Simulation summary

crystal  symmetry  functional  density of states at the Fermi level [per eV per atom]
Ca$_5$Pt  Pnma, orthorhombic  r2SCAN meta-GGA  0.77